Compound, Case, Functional, Remark, "Residual outward E_trans of escaped GeCl (est., E_recoil = 7.038 eV) [eV]", "Residual outward E_trans of escaped GeCl (est., E_recoil = 7.425 eV) [eV]"
"Si0.5Ge0.5(100) (2×1), H-capped on every dimer atom, with 4.9 nm⁻² of the H exchanged for Cl", "recoil ejection of GeCl from the surface, kick along the outward normal to the group GeCl as a whole, which has 2 Ge-Ge and 1 Ge-Si bonds to the surface and whose Ge lies 2.06 Å below the highest atom, 1.22 nm² cell at 0 K", r2SCAN molecular dynamics, not checked against measurements, 0.20, 0.62